First-principles data

Formula & Symmetry & Method & Result \\
\hline
Ta$_6$PtAl & Pm$\bar{3}$ & r2SCAN & states at the Fermi level 1.06 per eV per atom \\
Fr$_3$BiF$_7$ & Cm & r²SCAN shifted to the HSE06 gap & refractive index at 589 nm (at 19° from a) 1.61; refractive index at 589 nm (at 60° from c) 1.63; refractive index at 589 nm (along b) 1.63 \\
C6H14F4N2O2Zr & P-1 & r²SCAN+rVV10 & electrons per atom (filled shells, C 2p) 2.8; band centre from the valence band top (filled shells, C 2p) -4.69 eV; electrons per atom (filled shells, O 2p) 4.7; band centre from the valence band top (filled shells, O 2p) -3.24 eV; electrons per atom (filled shells, F 2p) 5.6; band centre from the valence band top (filled shells, F 2p) -2.90 eV \\
ScNbFe$_2$ & P4/mmm & r2SCAN & field gradient Vzz (Sc) -1.00 ×10²¹ V/m²; field gradient's asymmetry (Sc) 0.00; quadrupole coupling size (Sc) 5.30 MHz; highest NQR line (Sc) 1.14 MHz; field gradient Vzz (Nb) 4.49 ×10²¹ V/m²; field gradient's asymmetry (Nb) 0.00 \\